Task: estimate the r²SCAN result for LaY₂Au₃ [P4/mmm, no. 123].
Answer: elastic constant C11 118 GPa, elastic constant C12 68.4 GPa, elastic constant C13 69.8 GPa, elastic constant C33 124 GPa, elastic constant C44 25.5 GPa and elastic constant C66 33.9 GPa

Task: estimate the r2SCAN+U result for CuMn₇(PO₄)₁₂ [P1, no. 1].
Answer: heat of formation -1.98 eV atom⁻¹

Task: estimate the r2SCAN+rVV10 result for CaAgSbTe₃ [P2₁/m, no. 11].
Answer: valence-band separation Ev1 − Ev2 0.03 eV

Task: estimate the r2SCAN+rVV10 result for AgSbSBr₂ [Cmcm, no. 63].
Answer: average partial charge on silver by Bader partitioning 0.51 e, average partial charge on antimony by Bader partitioning 1.32 e, average partial charge on sulfur by Bader partitioning -0.76 e and average partial charge on bromine by Bader partitioning -0.54 e

Task: estimate the r²SCAN result for Ca₂Ru₂Al [Immm, no. 71].
Answer: elastic constant C44 31.5 GPa, elastic constant C55 32.3 GPa and elastic constant C66 45.2 GPa

Q: What does r²SCAN give for BaIrAl [Pnma, no. 62]?
A: The average volume per atom is 25.9 Å³ per atom.

Q: What does r²SCAN give for YMnPt₆ [P4/mmm, no. 123]?
A: The bulk modulus is 202 GPa.

Task: estimate the HSE result for Li2CuSbS4 [I-42m].
Answer: calculated Eg^dir 1.98 eV, calculated band gap with SOC 1.91 eV and calculated direct gap Eg,dir with spin-orbit coupling included 1.98 eV